Calculated properties

Compound; Space group; Theory; Cell volume per atom [Å^3/atom]
SrCd2As2; P-3m1; r2SCAN+rVV10; 25.4
InAlSeS; C2/c; r²SCAN; 27.4